DFT results

one-shot HSE06 on r2SCAN+rVV10 orbitals and geometries gives a T-phase (P42/nmc) Hf0.5Zr0.5O2 (101) film with 6 layers of metal ions and vacuum on both sides (hkl for a, b, c = 3.6, 3.6, 5.2 Å, Hf and Zr on alternating planes, no adsorbates, 2 Ga_Hf and 1 V_O in each 45 Å² surface cell, dopants in the first subsurface cation layer) (remark: not checked against measurements; the doped film is only metastable) a solution energy per gallium atom from β-Ga2O3, releasing monoclinic HfO2 of 0.443 eV per Ga.